Calculated properties

Ru in place of an interfacial Sc atom in the Al₃Sc(111)/Ti(0001) coincidence cell, areal solute density 1/0.87 nm⁻², commensurate 1:4 surface cells, θ = 0°, ε(Ti) = -1.6%, -1.6% by r²SCAN (remark: this method missed its lab check; an idealized interface, with no sites tried inside the Ti; the conductor would break within itself first) => free-surface minus interface segregation energy per solute atom (Rice-Wang, negative = embrittling), with the solute on the Ti fracture surface 2.63 eV, change in work of separation per unit area (solute on the Ti fracture surface) 0.49 J m-2